Simulation summary

Task: estimate the PET-OMat-S (machine-learned potential) result for cubic Cs<sub>2</sub>AgLaCl<sub>6</sub> (cesium silver lanthanum chloride) [No. 225].
Answer: E<sub>form</sub> -2.1 eV per atom

Task: estimate the optB88-vdW result for La2HgPbSi2 [Imm2] (remark: doubtful: it includes the strain energy of another functional's geometry).
Answer: E<sub>form</sub> -0.4 eV per atom